Computed values

Pt2In14Ga3O8F15 (space group R-3)
functional: r2SCAN
electron band mass: 0.58 m0

Cs$_2$MgGeS$_4$ (space group Fddd)
functional: r2SCAN+rVV10
electron band mass: 0.97 m0

NaSn (space group I41/acd)
functional: r2SCAN
electron band mass: 0.53 m0

CaPbAc$_2$O$_6$ (space group P2$_1$/c)
functional: r2SCAN
electron band mass: 0.60 m0

LiY$_2$FeO$_6$ (space group R-3)
functional: r2SCAN+U
electron band mass: 3.40 m0

Cs2TiI2Br4 (space group I4/mmm)
functional: r2SCAN+rVV10
electron band mass: 2.60 m0

AST zeolite silicon(IV) oxide (space group Fm-3m)
functional: r2SCAN
electron band mass: 0.71 m0
measured: SiO2 (amorphous): electron mass = 0.5 m_e (film, tunnelling effective mass, thermally grown thin oxide, Fowler-Nordheim tunnelling)

potassium lead tribromide (KPbBr$_3$) (space group R3c)
functional: r2SCAN+rVV10
electron band mass: 0.89 m0